Calculated properties

## α-Bi2O2(SeO3) (space group Aem2)
hybrid DFT (HSE06) results
calculated E_g (direct): 4.23 eV
calculated band gap with SOC: 3.72 eV

## ScTiMo2C4 (space group P-3m1, #164)
linear response in PBEsol results
electron-phonon coupling constant: 0.97